Simulation summary

Formula  Symmetry  System  Method  Remark  Lattice contribution to the thermal conductivity along a within one grain of size 100 nm [W m⁻¹ K⁻¹]  Grain-interior phonon thermal conductivity parallel to b at 100 nm grain size [W m⁻¹ K⁻¹]  c-axis κ<sub>ph</sub> within one 100 nm crystallite [W m⁻¹ K⁻¹]
orthorhombic iron arsenide FeAs<sub>2</sub>  No. 58  600 K  r²SCAN  -  12  12  14
triclinic ScPSe<sub>2</sub>S<sub>2</sub>  No. 2  600 K  r²SCAN+rVV10  -  1.5  1.0  0.38
HgIn4P4S  R3m  at 600 K  r²SCAN+rVV10  -  2.3  2.3  0.56
double perovskite Ca<sub>2</sub>NaIO<sub>6</sub>  -  300 K  r²SCAN  -  2.2  2.2  1.9
tetragonal magnesium gallium nitride MgGaN  No. 129  300 K  r²SCAN  metallic, and in good metals electrons carry most of the heat; the lattice part leaves out scattering by electrons, so may be too high  7.8  7.8  5.1
orthorhombic TmNaGeO<sub>4</sub>  No. 62  600 K  r²SCAN  -  1.8  2.6  1.9
monoclinic La<sub>5</sub>O<sub>2</sub>NS<sub>4</sub>  No. 12  600 K  r²SCAN  -  1.2  1.9  0.86
BaSnSi3O9  P-6c2  at 600 K  r²SCAN  -  1.4  1.4  2.2
orthorhombic BiSeBr  No. 62  300 K  r²SCAN+rVV10  -  0.37  1.7  0.48
orthorhombic indium aluminum selenide InAlSe<sub>3</sub>  No. 36  600 K  r²SCAN+rVV10  -  1.6  0.32  1.3
tetragonal CrAgTeF<sub>2</sub>  No. 123  300 K  r²SCAN  metallic, and in good metals electrons carry most of the heat; the lattice part leaves out scattering by electrons, so may be too high  9.8  9.8  1.3
hexagonal NiSe  No. 194  300 K  r²SCAN  -  4.7  4.7  4.5
monoclinic CrPSe<sub>4</sub>  No. 12  600 K  r²SCAN+rVV10  -  2.7  1.7  0.40
monoclinic tantalum vanadium oxide TaVO<sub>4</sub>  No. 13  300 K  r²SCAN+U  -  7.1  5.5  9.0
monoclinic strontium aluminum tantalum oxide SrAlTaO<sub>5</sub>  No. 15  300 K  r²SCAN  -  3.4  2.3  3.7
monoclinic Bi<sub>2</sub>W<sub>3</sub>O<sub>16</sub>Te<sub>2</sub>  No. 15  600 K  r²SCAN  -  1.0  1.1  0.95
BiNiSbO6  P42nm  at 600 K  r²SCAN+U  -  4.9  4.9  4.7
triclinic BaFe<sub>2</sub>P<sub>4</sub>O<sub>14</sub>  No. 2  300 K  r²SCAN+U  -  2.5  2.4  2.1
La2OS2  Pnma  at 300 K  r²SCAN  -  0.94  3.7  1.6
suzukiite (VBaSi<sub>2</sub>O<sub>7</sub>)  -  600 K  r²SCAN+U  -  3.3  1.5  3.5
Cr3MoSe8  Pm  at 300 K  r²SCAN+rVV10  metallic, and in good metals electrons carry most of the heat; the lattice part leaves out scattering by electrons, so may be too high  14  18  0.85
tetragonal zirconium palladium gallium antimonide Zr<sub>2</sub>Pd<sub>2</sub>GaSb  No. 122  300 K  r²SCAN  -  6.7  6.7  6.2
tetragonal cesium copper titanium selenide Cs<sub>2</sub>Cu<sub>2</sub>TiSe<sub>4</sub>  No. 132  300 K  r²SCAN+rVV10  -  1.6  1.6  1.0
triclinic silver tungsten oxide Ag<sub>2</sub>W<sub>2</sub>O<sub>7</sub>  No. 2  300 K  r²SCAN  -  1.2  0.96  1.1